Simulation summary

Compound; Symmetry; Functional; Mass per unit volume [g/cm3]; Formation energy with respect to competing phases [meV per atom]; Energy of cohesion [eV atom⁻¹]; D(E_F) [per eV per atom]
cubic CoRuAl2; Fm-3m; r2SCAN meta-GGA; 7.21; -12; 5.19; 0.32